DFT results

HSE predicts that In8As7Sb (R3) (remark: doubtful: the k-points may have missed a band edge, or a crossing of bands) has a computed HOMO-LUMO energy gap ΔEHL of 0.024 eV.